[GLLB-SC] B3N2P (Imm2) (remark: doubtful): hole conductivity effective mass (directional harmonic mean) = 0.381 mₑ
[r2SCAN] Mo₂Ru (I4/mmm): V/N = 15.2 Å3/atom
[PET-OMat-S (machine-learned potential)] AgNi₂Ga (P4/mmm): Voigt–Reuss–Hill shear modulus = 60.46 GPa, isotropic Young's modulus in the Voigt–Reuss–Hill (VRH) scheme = 159.0 GPa, elastic constant C11 = 214.7 GPa, elastic constant C12 = 90.49 GPa, elastic constant C13 = 123.6 GPa, elastic constant C33 = 186.0 GPa
[PBEsol+D3(BJ)+SOC] RbKTe (P4/nmm): effective mass of electrons = 0.24 mₑ
[r2SCAN] CaBiBS₄ (C2/m): V/N = 24.0 Å3/atom
[PBEsol] Si4GeC3 (P-43m), +0.8% biaxial strain in the (001) plane: minimum optical phonon frequency ω_min at the Γ point (imaginary modes negative) = 197.0 1/cm
[GAM] Pd₄Zn₂AgSn (P4/mmm) (remark: doubtful: it relaxed to a cell whose proportions differ from the given one's by over 8%): DOS near E_F (about ±0.2 eV) = 0.413 states/eV per atom
[SevenNet-0 (machine-learned potential)] MgCdZnS₃ (R3m): ΔH_f = -0.93 eV/atom
[MACE-MPA-0 (machine-learned potential)] TbFe₂B₂ (I4/mmm) (remark: without LO-TO splitting): ω_max(Γ) = 502 1/cm
[r2SCAN] Y₃Zn₂Ga (P4/mmm): ρλ figure of merit for c-axis transport = 19.57 10⁻¹⁶ Ω m²
[vdW-DF3-opt2] YRu₂GeP (I4mm) (remark: doubtful: it includes the strain energy of another functional's geometry): ΔH_f = -0.89 eV/atom
[rev-vdW-DF2] ReB2 (R-3m): DOS near E_F (about ±0.2 eV) = 0.291 states/eV per atom